crystal  symmetry  functional  remark  formation energy from the elements [eV atom⁻¹]
V2Ir3Si (vanadium iridium silicide)  P4/mmm, No. 123  HSE06  doubtful: it includes the strain energy of another functional's geometry  -0.7
K2Li4BiSb (potassium lithium bismuth antimonide)  Pmm2, No. 25  PET-MAD-S 1.6 (machine-learned potential)  -  -0.7
Ga3AlP4  Pmm2  PET-MAD-S 1.6 (machine-learned potential)  -  -0.6
Na4Hg4Te3Se  Cm, No. 8  GGA-PBEsol  -  -0.5